Simulation summary

With PBE0-D3(BJ)/SMD//B3LYP-D4 with 12 explicit outer waters, we obtain for [Ir(H2O)6]³⁺(aq) + C2H3N3(aq) ⇌ [Ir(C2H3N3)(H2O)5]³⁺(aq) + H2O (ligand, in any protonation state: 1,2,4-triazole) (remark: the same calculation in ωB97M-V/SMD missed its lab check; the method's mean absolute error on like measurements is 3.3 log units) a log₁₀ K_bind (25 °C) of 11.7.